Calculated properties

With r2SCAN+rVV10, we obtain for the band of the symmetric N-C stretch of CH3 bonded to N (mixed with the rock of CH3 bonded to N; one mode per cell) at the reacting site before the step NMe2* + H* → HNMe2 (earlier: HNMe2 dissociates at a bond to H) on clean (0001) surface of ruthenium (1.0 nm² per periodic cell) an average length of the stretching bonds of 1.463 Å, a Cartesian IFC between the bonded atoms in the bond direction of 18.4 eV/Å² and a fraction of the band's vibrational character from the assigned motion of 57 %. Calculations on an O atom (bonded to 3 In and 1 Ga; 2.86 Å from the defect) at an O vacancy holding one H (charge +1; as H on metal; the missing O was bonded to 4 In; nearest metals In at 2.0 Å, In at 2.3 Å, In at 2.6 Å, In at 2.7 Å and Ga at 3.4 Å) in a-InGaZnO (In:Ga:Zn = 10:1:1) with HSE06 on r2SCAN geometries (remark: such values missed their lab check; a learned potential made the glass) yield a ¹⁷O quadrupolar coupling constant C_Q of 1.33 MHz. Calculations on benzene adsorbed on bare C54-TiSi2(001) (adsorbed as the whole molecule, 0.64 per square nanometre) with r2SCAN+rVV10 (remark: the thin slab distorts; the surface is metastable, as it has a lower form) yield a shortest C_ads–Ti_surf bond distance of 2.77 Å. With B2GP-PLYP-D3(BJ)//ωB97X-D3(BJ), we obtain for the gas-phase ion-pair formation e⁻ + GeH3(OiPr) → GeH2(OiPr)⁺ + H⁻ + e⁻ (remark: not checked against measurements) a thermochemical threshold E$_{th}$(0 K) of 9.93 eV. Calculations on tetragonal (P42/nmc) Hf0.5Zr0.5O2 with La on 6.25% of the cation sites, compensating vacancies on 1.56% of the O sites and uncompensated vacancies on 3.12% of the O sites (stress-free, one quasi-random Hf15Zr15La2O61 cell) with PBEsol (remark: the same calculation in r2SCAN+rVV10 missed its lab check; the tetragonal cell is distorted, and is tetragonal only on average) yield a direction-averaged clamped-strain static permittivity of 35.3, a minimum principal value of the static relative permittivity tensor at fixed strain of 24.7, a middle principal static relative permittivity at fixed strain of 36.8 and a largest principal static dielectric constant at fixed strain of 44.5. With ωB97M-V/SMD//B3LYP-D4, we obtain for the aqueous reaction SiH(NH2)2(NHSiH3) + H2O → SiH3(NH2) + SiH(OH)(NH2)2 (undissociated molecules at 1 mol/L in pure water, no explicit solvent) (remark: checked against only a few measurements) a Gibbs free energy of reaction at 25 °C of -40.8 kJ/mol and a ΔE$_{rxn}$ (electronic) of -25.8 kJ/mol. Calculations on the ligand transfer F* + HI → I* + HF, which hands I to a top Zn atom (originally bonded to 4 F and 1 O) on fluorinated hexagonal wurtzite (P6_3mc) ZnO(10$\bar{1}$0) with 11.9 F/nm² (1.34 nm² slab cell) with transition-state theory on ωB97M-V//r2SCAN+rVV10 (remark: r2SCAN+rVV10 missed its lab check on barriers; the surface is metastable, as it has a lower form) yield a log10 of the pseudo-first-order rate constant in s⁻¹ per free site, from the gas at 1 Torr and 150 °C of 3.6, a log10 of the pseudo-first-order rate constant in s⁻¹ per free site, from the gas at 1 Torr and 250 °C of 3.3, a log10 of the pseudo-first-order rate constant in s⁻¹ per free site, from the gas at 1 Torr and 350 °C of 3.1, a log10(k/s⁻¹) from the adsorbed state at 150 °C of 10.2, a log10(k/s⁻¹) from the adsorbed state at 250 °C of 10.6 and a log10(k/s⁻¹) from the adsorbed state at 350 °C of 10.8. With HSE06 at r2SCAN's lattice, we obtain for a C–H defect pair ($\mathrm{C_{O}}$–$\mathrm{H_{i}}$) in α-quartz silica (P3$_{2}$21) (charge -1, C1 symmetry, local vibrational mode: the 2nd highest of 2, a bend or wag of H across its bond to C, in a phonon gap) (remark: its lab check passed, but had no case like this) a wave number within the harmonic approximation of 937 cm-1. With rev-vdW-DF2, we obtain for Mo$_{2}$(O$_{2}$CCF$_{3}$)$_{4}$(s) → Mo$_{2}$(O$_{2}$CCF$_{3}$)$_{4}$(g) (molecular crystal, space group P$\bar{1}$, Z = 1 in the primitive cell) (remark: this method missed its lab check on differences between like compounds; this functional's sublimation energies depend on the pseudopotentials) a static sublimation energy without vibrational contributions of 125.3 kJ/mol, a solid-to-gas enthalpy change at 298 K of 118.8 kJ/mol, a negative of the intermolecular lattice energy of 132.1 kJ/mol and an energy change on relaxing an isolated molecule from its crystal geometry of -6.9 kJ/mol. Calculations on the initial uptake of tricarbonyl(trimethylenemethane)ruthenium after the inhibitor (dimethylamino)trimethylsilane (100 Pa; a full layer wherever it stays) on amorphous Si$_{3}$N$_{4}$ with 4.3 NH$_{2}$/nm² and 4.3 NH/nm² vs amorphous SiO$_{2}$ with 4.1 OH/nm² (p$_{precursor}$ = 10 Pa) with transition-state theory on optB88-vdW//r2SCAN+rVV10 (no better than guessing on published processes) (remark: r2SCAN+rVV10 missed its lab check on sticking probabilities; first steps on ideal surfaces, not a film's selectivity; one patch of a glass that a learned potential made; the limits are for a further step that takes 1 s or no time; the reference surface relaxed to a lower form; the slab has a lower form; this approach missed its lab check on selectivity; uptake on SiO2 is rough) yield a lower-bound estimate of the decadic logarithm of the uptake-rate ratio of Si$_{3}$N$_{4}$ to SiO$_{2}$ at 150 °C of 20.1, a lower-bound estimate of the decadic logarithm of the uptake-rate ratio of Si$_{3}$N$_{4}$ to SiO$_{2}$ at 250 °C of 15.1, an upper end of the estimated range of log10 of the Si$_{3}$N$_{4}$-to-SiO$_{2}$ uptake rate ratio at 150 °C of 29.5 and an upper end of the estimated range of log10 of the Si$_{3}$N$_{4}$-to-SiO$_{2}$ uptake rate ratio at 250 °C of 25.1. With HSE06, we obtain for near-interfacial oxygen vacancy in the GeO$_{2}$/Ge(001) system (2.1 Å into the amorphous GeO2 from interface 1, total charge 0, reaction: Ge-Ge + H2 → Ge-H + H-Ge) (remark: one path at one site in one model; may include a change elsewhere in the stack; not checked against measurements) an E$_{a}$ (forward) of 2.63 eV, a barrier height for the reverse reaction of 2.00 eV and a ΔE = E$_{final}$ − E$_{initial}$ of 0.63 eV. Calculations on gaseous Zr2(acac)2(OiPr)6 (from the crystal with space group P-1, 1 formula unit per primitive cell) with rev-vdW-DF2 yield a dipole moment of 0.00 D, a lowest harmonic frequency ω$_{min}$ of 14 cm-1, a Zr-O bond length (avg.) of 2.108 Å and a mean bridged Zr-Zr distance of 3.486 Å.